{"compound": "ordered MnAl0.5Ga2.5", "space_group": "#21", "method": "HISS", "density of states N(E) averaged over approximately EF ± 0.4 eV [states/eV per atom]": 0.317, "spin polarization near EF [%]": -5.32, "max. atomic spin moment ms [μ_B]": 4.364}
{"compound": "MnCo2Ge", "space_group": "Fm-3m", "method": "WC", "density of states N(E) averaged over approximately EF ± 0.4 eV [states/eV per atom]": 0.405, "spin polarization near EF [%]": 61.77, "max. atomic spin moment ms [μ_B]": 2.915, "lab value": "ordered moment 3.6 μB (L21, for Mn)"}
{"compound": "MoAl5", "space_group": "#182", "method": "optB86b-vdW", "density of states N(E) averaged over approximately EF ± 0.4 eV [states/eV per atom]": 0.201}
{"compound": "FePd9Sn2", "space_group": "P4/mmm", "method": "mBEEF", "density of states N(E) averaged over approximately EF ± 0.4 eV [states/eV per atom]": 0.554, "spin polarization near EF [%]": -20.15, "max. atomic spin moment ms [μ_B]": 3.598}
{"compound": "MnFe5Ni6", "space_group": "#123", "method": "r²SCAN+rVV10", "density of states N(E) averaged over approximately EF ± 0.4 eV [states/eV per atom]": 0.637, "spin polarization near EF [%]": -54.63, "max. atomic spin moment ms [μ_B]": 3.649}
{"compound": "KCuFCl2", "space_group": "#140", "method": "HSEsol", "density of states N(E) averaged over approximately EF ± 0.4 eV [states/eV per atom]": 0.149}
{"compound": "Ba5Mg4In4", "space_group": "#12", "method": "r2SCAN meta-GGA", "density of states N(E) averaged over approximately EF ± 0.4 eV [states/eV per atom]": 0.774}
{"compound": "Sc5AsSe4", "space_group": "#71", "method": "BEEF-vdW", "density of states N(E) averaged over approximately EF ± 0.4 eV [states/eV per atom]": 0.600}
{"compound": "Sn5Ge8Si", "space_group": "#44", "system": "Al substituting for Ge (site 6 of 8), 1 out of 16", "method": "r2SCAN meta-GGA", "density of states N(E) averaged over approximately EF ± 0.4 eV [states/eV per atom]": 0.122}
{"compound": "GeSi3C3Sn", "space_group": "#1", "system": "neutral native Sn interstitial, 32-site supercell", "method": "r²SCAN+SOC", "density of states N(E) averaged over approximately EF ± 0.4 eV [states/eV per atom]": 0.131}
{"compound": "CaPtPdGa2", "space_group": "#129", "method": "DFT (PBEsol)", "density of states N(E) averaged over approximately EF ± 0.4 eV [states/eV per atom]": 0.456}
{"compound": "BaCaAu2", "space_group": "Fm-3m", "system": "neutral Ca-on-Au antisite, 32-atom cell", "method": "DFT (PBEsol)", "density of states N(E) averaged over approximately EF ± 0.4 eV [states/eV per atom]": 0.641}